Within HSE06, GeBi4Te7 in P-3m1, #164 is found to have a theoretical largest eigenvalue gap in the neighborhood of the Fermi level of 0.909 eV and a theoretical E_gap (HOMO-LUMO) of 0.909 eV. In experiments on it, the band gap is 0.21 eV (electrical resistivity).

Within r2SCAN, B incorporated on the Ge sublattice (B_Ge) in calcium orthogermanate (Ca2GeO4) in Fddd, #70 (1 out of 4) is found to have a unit-cell parameter a of 6.219 Å, a unit-cell parameter b of 9.959 Å, a unit-cell parameter c of 12.17 Å, a ⟨dNN⟩ (dopant site, 4-fold coordination) of 1.488 Å and a change in average atomic volume of -3.387 %.

TiAuAl in I4mm, #107 was studied in AM05, where its electronic density of states near the Fermi level (within about 0.2 eV) equals 0.564 states/eV per atom and its ⟨vF⟩ equals 3.851 10⁵ m/s.

Lu incorporated on the La sublattice (Lu_La) in LaInOSe2 in Aem2, #39 (1 out of 8) was studied in r2SCAN, where its ΔE_sub equals 0.65 eV.

W incorporated on the Pd sublattice (W_Pd) (site 2 of 2) in D024 TiPd3 in P6_3/mmc, #194 (1 out of 36) was studied in r2SCAN+D3(BJ) (remark: doubtful), where its ΔE_sub equals 2.48 eV.

Within r2SCAN, Ba incorporated on the K sublattice (Ba_K) (site 1 of 2) in FrK3Cl4 in Cmmm, #65 (1 out of 12) is found to have a unit-cell parameter a of 9.455 Å, a unit-cell parameter b of 13.22 Å, a unit-cell parameter c of 4.613 Å, a ⟨dNN⟩ (dopant site, 6-fold coordination) of 3.070 Å and a change in average atomic volume of 3.151 %.

Within r2SCAN, CsK23Ga24H24 in Cm is found to have a unit-cell parameter a of 19.27 Å, a unit-cell parameter b of 14.11 Å and a unit-cell parameter c of 14.03 Å.

Fe incorporated on the Ru sublattice (Fe_Ru) in rocksalt ruthenium monohydride (1 out of 16) was studied in MACE-MPA-0 (machine-learned potential), where its ΔE_sub equals -0.15 eV.

A neutral Se interstitial in Hf2SnS4Se2 in Cm (27-atom cell, from the pure elements) was studied in HSE06+D3(BJ) (remark: doubtful: it includes the strain energy of another functional's geometry), where its defect formation energy equals 1.15 eV.

Within r2SCAN, the (11-20) surface of Lu2Te3 in R-3 (3.7 Å film) is found to have an ionization energy of 5.15 eV.

A neutral Pd-on-P antisite defect (Pd_P) in BaPdP in P-6m2, #187 (24-atom simulation cell) was studied in r2SCAN, where its average displacement of first-nearest-neighbor atoms away from the defect site equals 0.223 Å and its maximum host-atom displacement equals 0.223 Å.

Within PBEsol, Ti2Ta2CoAl7 in Imm2, #44 is found to have an electronic density of states near the Fermi level (within about 0.4 eV) of 0.586 states/eV per atom, a spin polarization near the Fermi level of -1.91 % and a highest spin magnetic moment among all atomic sites of 0.446 Bohr magnetons.